First-principles data

Formula; Symmetry; Case; expt.; Theory; Remark; Result
GaMo₂Ta; P4/mmm, no. 123; -; -; DFT-PBEsol; -; average volume per atom 15.7 A^3/atom
SnCdK₂S₃Se; Cm, no. 8; -; -; optB86b-vdW; -; average electron effective mass 0.25 m_0
ceria (CeO₂); Fm3̄m, no. 225; +1.5% (111) biaxial strain; unstrained CeO2 (Fm-3m): band gap 3.19 eV; DFT (r2SCAN); -; calculated Eg 2.12 eV
Ti₂ZrGeO₈; I4̄, no. 82; -; -; DFT (r2SCAN); without LO-TO splitting; maximum zone-center phonon frequency (no LO-TO splitting) 786 1/cm
MoMg₃O₆; R3, no. 146; -; -; RS-DDH; -; calculated lowest direct bandgap 4.653 eV
PtTiS₂Se₂; P3̄m1, no. 164; 4.5 GPa; -; HSE06+D3(BJ); without LO-TO splitting; maximum zone-center phonon frequency (no LO-TO splitting) 376 1/cm
Ga₂NAs; P3m1, no. 156; +0.5% (112̄0) biaxial strain; -; SevenNet-0 (machine-learned potential); without LO-TO splitting; maximum zone-center phonon frequency (no LO-TO splitting) 455 1/cm
Ba3Ga3Ge2SbO14; P321; -; -; MACE-MPA-0 (machine-learned potential); -; heat of formation -2.31 eV/atom